| compound | system | method | remark | transition-state energy relative to that on the clean surface, both referenced to the gas phase [eV] |
|---|---|---|---|---|
| HCOOH(ads) → CHOH(ads) + O(ads) on Ru(0001) with 1.3 nm⁻² of preadsorbed hexafluoroacetylacetonate | 1.59 nm² cell, hfac: hexafluoroacetylacetonate | optB88-vdW//rev-vdW-DF2 | the same calculation in rev-vdW-DF2 missed its lab check on clean surfaces' barriers; the clean surface's cell may differ in width | -0.03 |
| reaction of adsorbed HCOOH with adsorbed Cl to give adsorbed HCOO and adsorbed HCl on Mo(321) pre-covered with 7.2 Cl atoms per nm² | supercell area of 1.11 nm² | optB88-vdW//rev-vdW-DF2 | the same calculation in rev-vdW-DF2 missed its lab check on clean surfaces' barriers; the barrier may be too high, as the path starts above the reactants' lowest state; the layer rearranges into a higher form than its reference, and a lower one may exist; it binds differently on the clean surface | 1.81 |
| reaction Ir(EtCp)(chd)* + O* → Ir(cyclo[CH2CHCHCHCHCH])(EtCp)* + OH* on Ir(211) precovered with 7.7 O per nm² | 1.82 nm² cell, chd: 1,3-cyclohexadiene | RPBE//rev-vdW-DF2 | the clean surface's cell may differ in width; it binds differently on the clean surface | 4.14 |
| reaction Rh(acac)(cod)* → Rh(cyclo[CCH2CH2CHCHCH2CH2CH])(acac)* + H* on Rh(211) precovered with 7.9 NH per nm² | 1.78 nm² cell, acac: acetylacetonate, cod: 1,5-cyclooctadiene | rev-vdW-DF2 | this method missed its lab check on clean surfaces' barriers; the surface itself rearranges; the layer rearranges into a higher form than its reference, and a lower one may exist; the clean surface was searched harder than the layer; it binds differently on the clean surface | 3.21 |